| Crystal | Symmetry | Case | Method | Remark | Result |
|---|---|---|---|---|---|
| HfCuSn | P-6m2 | - | HSE | - | density of electronic states g(E) within roughly 0.2 eV on either side of the Fermi level 0.307 states/eV per atom; G<sub>H</sub> 66.39 GPa; Young's modulus (Voigt–Reuss–Hill average) 167.9 GPa; elastic stiffness coefficient c<sub>11</sub> 211.5 GPa; elastic stiffness coefficient c<sub>12</sub> 88.22 GPa; elastic stiffness coefficient c<sub>13</sub> 74.52 GPa |
| orthorhombic W<sub>2</sub>CuAl | Pmmm | - | PET-OMAD-S (machine-learned potential) | without LO-TO splitting | highest phonon wavenumber at q = 0 (without LO–TO splitting) 346 1/cm |
| CoPd2Si6 | P-3m1 | - | GGA-PBEsol | without LO-TO splitting | highest phonon wavenumber at q = 0 (without LO–TO splitting) 386 1/cm |
| Mg2CdZn3Se6 | P3m1 | - | HLE17 | - | CBM effective mass 0.19 mₑ |
| trigonal SnIn<sub>4</sub>Te<sub>7</sub> | P-3m1 | - | r2SCAN+rVV10 | - | density of electronic states g(E) within roughly 0.4 eV on either side of the Fermi level 0.291 states/eV per atom |
| YScO4 | Cm | - | r²SCAN | - | formation energy per atom -3.17 eV per atom |
| tetragonal Y<sub>3</sub>Co<sub>2</sub>Ga | P4/mmm | biaxially strained by -2.25% in the (001) plane | HLE17 | - | density of electronic states g(E) within roughly 0.2 eV on either side of the Fermi level 0.503 states/eV per atom; spin polarization near the Fermi level -8.22 %; largest single-site spin moment (m<sub>max</sub>) 1.465 Bohr magnetons |
| monoclinic Ga<sub>2</sub>Se<sub>5</sub> | C2/m | - | HSE06+D3(BJ) | - | atomic volume 23.4 Å3/atom |